Simulation summary

Formula  Case  Method  Remark  Result
reaction H2* + Br* → HBr* + H* on Al-terminated D023-ZrAl3(110)  -  rev-vdW-DF2  not checked against measurements  reaction energy (each species adsorbed separately) 1.40 eV
Si0.5Ge0.5(100)-(2×1), with one Cl on each dimer atom  etch step (*Si)GeCl3 + *Ge-Cl → *Si + *Ge + GeCl4(g) (GeCl4 leaving, with a neighbour's Cl; once the site has reacted with 2 Cl2), at the Ge that starts bonded to Cl at 2.18, Cl at 2.18, Cl at 2.19, Cl at 2.78 and Si at 2.53 Å, whose 2.53 Å bond breaks, 1.22 nm² cell  HSE06-D3(BJ)//r2SCAN+rVV10  r2SCAN+rVV10 missed its lab check on desorption; includes the strain of a crowded layer; may include the relief of strain in an etched pit; one random arrangement of the alloy  reaction energy (to the separated products) -0.34 eV; desorption energy of the gaseous product 0.38 eV
cleavage of CC(O)CC(CF₃)O* into CCCC(CF₃)O* and O* on the Al/Cu-terminated (101) surface of θ-phase CuAl₂  -  RPBE//rev-vdW-DF2  not checked against measurements; the surface itself rearranges  reaction energy (each species adsorbed separately) -0.75 eV
conversion of adsorbed CHCCHO and adsorbed oxygen into adsorbed CHCCO and adsorbed OH on Rh(100)  -  r2SCAN+rVV10//rev-vdW-DF2  not checked against measurements  reaction energy (each species adsorbed separately) 0.05 eV
reaction Ir(CH2CHCHCH2)(Cp)* + O* → Ir(CH2CHCHCH)(Cp)* + OH* on Ir(100)  -  rev-vdW-DF2  this method puts whole depositions too far uphill  reaction energy (each species adsorbed separately) -3.79 eV
dissociation of SiCl₂F₂* into SiCl₂F* and F* on the Si-terminated HfSi(210) surface (lattice parameters b < c < a)  -  r2SCAN+rVV10//rev-vdW-DF2  not checked against measurements  reaction energy (each species adsorbed separately) -1.54 eV
RuO(CH₂CHCHCH₂)* → Ru(CH₂CHCHCH₂)* + O* on Ru(101̄5) with 8.9 × 10¹⁴ O atoms/cm² present beforehand  A = 1.35 nm²  optB88-vdW//rev-vdW-DF2  this method puts whole depositions too far uphill; the layer rearranges into a higher form than its reference, and a lower one may exist; the search may have missed a lower arrangement of the layer  reaction energy (each species adsorbed separately) -0.11 eV
Ru(C₂H₄)Cl₃(a) → RuCl₃(a) + C₂H₄(a), RuAl(110), Al/Ru termination  -  RPBE//rev-vdW-DF2  this method puts whole depositions too far uphill  reaction energy (each species adsorbed separately) 0.20 eV
loss of one H atom from adsorbed CH₂CHCHCH₂ to the surface, forming CH₂CHCHCH* and H*, on Al-terminated Ni₂Al₃(101̄1)  -  rev-vdW-DF2  not checked against measurements  reaction energy (each species adsorbed separately) 0.45 eV
β-Si3N4(0001) with 6.0 F and 6.0 NH per nm²  etch step (*N)2SiF2 + HF(g) + HF(g) → (*N)SiF3 + *NH + HF(g) (HF breaking the Si-N back bond, with a second HF as the proton's relay; once the site has reacted with 1 HF; the site also has a dative bond to *NH2), 1.50 nm² cell  rev-vdW-DF2//r2SCAN+rVV10  not checked against measurements; other bonds change too  reaction energy (from the separated reactants to the separated products) -1.45 eV; reaction energy (from the separated reactants to the separated products, at the best site found) -1.49 eV; reaction energy (from the separated reactants to the adsorbed products, before desorption) -1.79 eV; desorption energy of the gaseous product 0.33 eV
α-cristobalite SiO2(101) with 4.9 single silanols per nm²  reaction O-W(NtBu)2(NMe2)* + H → O-W(NtBu)2* + HNMe2 (ligand's removal by a hydrogen atom; following O-H* + W(NtBu)2(NMe2)2 → O-W(NtBu)2(NMe2)* + HNMe2; the grafted W is bonded to one O of the surface), 1.63 nm² cell  rev-vdW-DF2//r2SCAN+rVV10  not checked against measurements  reaction energy (from the separated reactants to the separated products) -0.27 eV; reaction energy (from the separated reactants to the adsorbed products, before desorption) -1.67 eV; desorption energy of the gaseous product 1.39 eV
AlH(CH₃)₂* dissociation to Al(CH₃)₂* and H* on the Al/Ni-terminated NiAl(110) surface at a preadsorbed CH₃ coverage of 7.5 nm⁻²  A = 0.94 nm²  r2SCAN+rVV10//rev-vdW-DF2  this method puts whole depositions too far uphill; the layer rearranges into a lower form than its reference; an adsorbed state may be short-lived; the layer rearranges into a higher form than its reference, and a lower one may exist; the layer has a lower arrangement that the search missed  reaction energy (each species adsorbed separately) 0.08 eV